{"compound": "a stack of amorphous ZrO2 between TiN(001) electrodes", "system": "interface 1", "method": "DFT (r2SCAN)", "remark": "one small model of the interface", "area-normalized count of N–Zr bonds linking electrode and oxide [per nm²]": 6.0, "avg. N-Zr bond length, electrode-to-dielectric bonds [angstrom]": 2.46, "area-normalized count of Ti–O bonds linking electrode and oxide [per nm²]": 10.3, "avg. Ti-O bond length, electrode-to-dielectric bonds [angstrom]": 2.12}